Task: estimate the optB88-vdW//rev-vdW-DF2 result for CH3F adsorbed on Si-terminated NbSi2(10-12) (remark: the same calculation in rev-vdW-DF2 missed its lab check).
Answer: E<sub>ads</sub> (negative if bound) -0.26 eV and formation energy referenced to gas-phase CH<sub>4</sub>, HF and H<sub>2</sub> 0.81 eV

Q: What does ωB97M-V//ωB97X-D3(BJ) give for the gas-phase reaction SiCl3(CH2CH2CH3) + HOSiH2OSiH2OH → SiCl2(CH2CH2CH3)(OSiH2OSiH2OH) + HCl (path: proton relay through the neighboring OH; second reactant: a molecular model of a pair of neighbouring silanols; surface modeled: silica)?
A: The Eckart tunneling correction factor for the highest transition state at 100 °C is 1.1, the Eckart tunneling correction factor for the highest transition state at 200 °C is 1.1, the Eckart tunneling correction factor for the highest transition state at 300 °C is 1 and the Eckart tunneling correction factor for the highest transition state at 400 °C is 1.

Task: estimate the RPBE-D3//r²SCAN+rVV10 result for HfCl<sub>4</sub> on Ge(100)-(2×1) with each dimer atom capped by a single Cl (coverage 0.78 per nm², intact) (remark: not checked against measurements).
Answer: adsorption energy E<sub>ads</sub> (negative = exothermic) -0.03 eV

Task: estimate the scalar-relativistic CCSD(T) result for the barium–platinum neutral-atom pair in isolation (lowest electronic state found, relative to the separate atoms) (remark: not checked against measurements; lacks spin-orbit coupling, which matters here).
Answer: two-body interaction energy at 1.2 Å separation 134.4 eV, two-body interaction energy at 1.3 Å separation 84.03 eV, two-body interaction energy at 1.4 Å separation 52.10 eV, two-body interaction energy at 1.5 Å separation 31.57 eV, two-body interaction energy at 1.6 Å separation 18.27 eV and two-body interaction energy at 1.8 Å separation 4.105 eV

Task: estimate the optB88-vdW//rev-vdW-DF2 result for the reaction MoCp2* + O* → Mo(Cp)* + cyclo[CH(O)CHCHCHCH]* on Mo(111) (remark: the same calculation in rev-vdW-DF2 missed its lab check; only an estimate, as no saddle converged).
Answer: activation barrier with respect to the separately adsorbed reactants 2.09 eV

Task: estimate the HSE06 result for the point defect Mo<sub>i</sub> in 4H-SiC (net spin 1 μB at charge +1 and 0 μB at charge 0) (remark: such values missed their lab check).
Answer: PL band width W(0 K) for electron capture by the +1 state 0.34 eV and luminescence band width at 0 K for capture of a hole by the defect with charge 0 0.38 eV

Task: estimate the HSE06 ΔSCF on r²SCAN geometries result for an O atom (neighbours Ga at 1.81 Å (which has 4 O), Zn at 1.91 Å (4 O), In at 2.13 Å (5 O); 2.66 Å from the defect) at interstitial H (charge -1; as H on metal; nearest metals In at 1.8 Å, Zn at 2.7 Å, Zn at 2.7 Å, Ga at 2.9 Å and Ga at 3.3 Å) in amorphous InGaZnO4 of low density (5.24 g/cm³) (remark: not checked against measurements; a learned potential made the glass; usually not the lowest form at this charge; without the cell's charged background, about 0.2 eV higher per unit of positive charge).
Answer: core-electron binding energy shift ΔCEBE of O 1s from the O mean in the defect-free film -0.39 eV

Q: What does r²SCAN-D4//ωB97X-D3(BJ) give for the gas-phase reaction e + InH<sub>2</sub>I → InH<sub>2</sub> + I⁺ + 2e (remark: not checked against measurements)?
A: The thermochemical threshold at 0 K is 13.41 eV.